Computed values

wurtzite ZnO co-doped with Na (8.33% of cation sites) and Ga (8.33% of cation sites) (relaxed lattice parameters and positions (zero stress), one Zn$_{40}$Na$_4$Ga$_4$O$_{48}$ SQS, no configurational averaging) was studied in r²SCAN+rVV10, where its mean Zn charge state from Bader partitioning, positive for electron loss equals 1.28 e.
Within r²SCAN+rVV10, rock-salt ZnO co-doped with 8.33 at.% Li and 8.33 at.% Al (cation basis) (relaxed lattice parameters and positions (zero stress), one Zn$_{40}$Li$_4$Al$_4$O$_{48}$ SQS, no configurational averaging) is found to have a mean Zn charge state from Bader partitioning, positive for electron loss of 1.33 e, a mean Al charge state from Bader partitioning, positive for electron loss of 2.58 e, a mean Li charge state from Bader partitioning, positive for electron loss of 0.90 e and a mean O charge state from Bader partitioning, positive for electron loss of -1.40 e.
Within r²SCAN+rVV10, polar orthorhombic (Pca21) ZrO2 with Zn on 3.12% of the cation sites and compensating vacancies on 1.56% of the O sites (clamped to the polar phase's (001) plane at -2% biaxial strain, in its own lowest orientation, one quasi-random Zr31ZnO63 cell) is found to have a mean Zn charge state from Bader partitioning, positive for electron loss of 1.36 e, a mean Zr charge state from Bader partitioning, positive for electron loss of 2.69 e and a mean O charge state from Bader partitioning, positive for electron loss of -1.34 e.
Within r²SCAN+rVV10, vacancy-compensated Sn-doped rocksalt ZnO (Sn on 2.08% and vacancies on 2.08% of all cation sites) (relaxed lattice parameters and positions (zero stress), one Zn$_{46}$SnO$_{48}$ SQS, no configurational averaging) is found to have a mean Zn charge state from Bader partitioning, positive for electron loss of 1.34 e, a mean Sn charge state from Bader partitioning, positive for electron loss of 2.51 e and a mean O charge state from Bader partitioning, positive for electron loss of -1.33 e.
Within r²SCAN+rVV10, Pca2₁ Hf$_{0.5}$Zr$_{0.5}$O$_2$ with 3.12% Zn on cation sites, compensated by vacancies on 1.56% of O sites (lattice-matched to the polar phase's (001) plane under -2% biaxial strain, own minimum-energy orientation, cation disorder from a single Zr$_{16}$Hf$_{15}$ZnO$_{63}$ SQS) is found to have a mean Zn charge state from Bader partitioning, positive for electron loss of 1.36 e, a mean Hf charge state from Bader partitioning, positive for electron loss of 2.73 e, a mean Zr charge state from Bader partitioning, positive for electron loss of 2.69 e and a mean O charge state from Bader partitioning, positive for electron loss of -1.35 e.
Within r²SCAN+rVV10, layered hexagonal (held flat) ZnO with Be on 8.33% of the cation sites (clamped to the wurtzite phase's (0001) plane at 0% biaxial strain, one quasi-random Zn44Be4O48 cell) is found to have a mean Zn charge state from Bader partitioning, positive for electron loss of 1.30 e, a mean Be charge state from Bader partitioning, positive for electron loss of 1.75 e and a mean O charge state from Bader partitioning, positive for electron loss of -1.34 e.